In3Ag5O4 (space group C2/m), at 6 GPa
functional: GGA-PBEsol
longest center-to-vertex distance in the O coordination polyhedron: 2.163 Å
relative volume change: -7.703 %

orthorhombic LaTiTaO6 (space group Pna21, No. 33)
functional: GGA-PBE
longest center-to-vertex distance in the O coordination polyhedron: 2.168 Å

monoclinic PbRu3O8 (space group C2/m, No. 12), -1% uniaxial strain along [001]
functional: GGA-PBEsol
longest center-to-vertex distance in the O coordination polyhedron: 2.357 Å
strain averaged over the two transverse directions: 0.460 %

orthorhombic silicon dioxide (SiO2) (space group C2221, No. 20), +3% uniaxial strain along [001]
functional: r2SCAN meta-GGA
longest center-to-vertex distance in the O coordination polyhedron: 1.614 Å
strain averaged over the two transverse directions: 0.111 %

SrTaNb2O6 (space group Amm2), -1% biaxial strain in the (100) plane
functional: DFT-LDA
longest center-to-vertex distance in the O coordination polyhedron: 2.155 Å
lattice strain Δd/d_0 of the (100) planes: 0.887 %

orthorhombic Sc2HfO5 (space group Cmc21, No. 36), -2.4% uniaxial strain along [100]
functional: GGA-PBEsol
longest center-to-vertex distance in the O coordination polyhedron: 2.285 Å
strain averaged over the two transverse directions: 0.783 %

monoclinic ordered W0.75Mo0.25O3 (space group Cm, No. 8), at 2.5 GPa
functional: r2SCAN meta-GGA
longest center-to-vertex distance in the O coordination polyhedron: 1.988 Å
relative volume change: -1.502 %

Si2N2O (space group Cmc21), -3% biaxial strain in the (010) plane
functional: GGA-PBE
longest center-to-vertex distance in the O coordination polyhedron: 1.628 Å
lattice strain Δd/d_0 of the (010) planes: 1.346 %

orthorhombic TiSnO4 (space group Pnc2, No. 30), -2.4% uniaxial strain along [010]
functional: GGA-PBE
longest center-to-vertex distance in the O coordination polyhedron: 2.228 Å
strain averaged over the two transverse directions: 0.888 %

monoclinic ordered Al0.5Ga1.5O3 (space group Cm, No. 8), +2% biaxial strain in the (010) plane
functional: GGA-PBEsol
longest center-to-vertex distance in the O coordination polyhedron: 2.076 Å
lattice strain Δd/d_0 of the (010) planes: -1.026 %

monoclinic ordered Sn0.25Si0.75O2 (space group C2/m, No. 12), +2% biaxial strain in the (010) plane
functional: GGA-PBEsol
longest center-to-vertex distance in the O coordination polyhedron: 2.003 Å
lattice strain Δd/d_0 of the (010) planes: -1.085 %

orthorhombic ordered Hf0.25Ti0.75O2 (space group Immm, No. 71), +1.5% uniaxial strain along [010]
functional: GGA-PBE
longest center-to-vertex distance in the O coordination polyhedron: 2.086 Å
strain averaged over the two transverse directions: -0.194 %